DFT results

Compound, Symmetry, System, experiment, Functional, Remark, Result
calcite CaCO3, R-3c, +1.5% biaxial strain in the (10-10) plane, -, DFT-r2SCAN, -, strain energy 1.611 meV per atom; half-trace of the in-plane stress tensor (compression negative) 1.669 GPa
MnCs₂F₂Cl₄, "I4/mmm, no. 139", -, -, MACE-MPA-0 (machine-learned potential), -, volume per atom 30.7 Å^3/atom
AlAgV₄C₂, "P6̄m2, no. 187", -, -, optB86b-vdW, -, D(E) averaged from about 0.2 eV below to about 0.2 eV above EF 0.567 states/eV per atom
TiAsSe, C2/m, -, -, BEEF-vdW, -, computed energy band gap 0.00 eV
TiZnN₂, "I4̄2d, no. 122", +3% biaxial strain in the (001) plane, -, DFT-r2SCAN, -, unit cell dimension a 4.720 Å; c 8.783 Å; crystallographic density Dx 4.794 g/cm³; average nearest-neighbor distance ⟨dNN⟩ 1.966 Å; min. Ti–1NN distance 1.932 Å; longest Ti bond length in the first coordination shell 1.932 Å
Ta2TiWC3, R3m, -, -, DFT-HSE06, doubtful: it includes the strain energy of another functional's geometry, ΔEf -0.61 eV atom⁻¹
W₃Nb₂Al, "P4/mmm, no. 123", -, -, PET-MAD-S 1.6 (machine-learned potential), -, lowest zone-centre optic mode frequency (negative when imaginary) 84.50 cm^-1
Ga₂Ir₂Gd, "I4/mmm, no. 139", -1% uniaxial strain along [001], -, DFT-r2SCAN, -, volume per atom 17.8 Å^3/atom
InAl3AsP3, Amm2, -, -, rev-vdW-DF2, -, volume per atom 22.7 Å^3/atom
Mg2STe, I-42d, at 2 GPa, -, r2SCAN0, -, computed energy band gap 4.48 eV
Ca2PtAuN, P4/mmm, -, -, SevenNet-l3i5 (machine-learned potential), -, ΔEf -0.78 eV atom⁻¹
NbTaAu₃Ag₃S₈, "C222, no. 21", -, -, r2SCAN-L, -, ΔEf -0.47 eV atom⁻¹
BaAs₂B₂O₇, "R32, no. 155", -, -, DFT-r2SCAN, -, volume per atom 12.8 Å^3/atom
Sn₄Se₃Te, "Cmmm, no. 65", -, -, DFT-HSE06, -, ΔEf -0.35 eV atom⁻¹
wurtzite-kesterite ZnCu₂SiS₄, -, -, "ZnCu2SiS4 (wurtz-stannite, Pmn21): smallest direct gap = 3.32 eV (300 K)", DFT-HSE06, -, computed lowest direct band-gap energy E_dir 3.060 eV
Ag₂CuZr, "I4/mmm, no. 139", -, -, MS2, -, volume per atom 16.8 Å^3/atom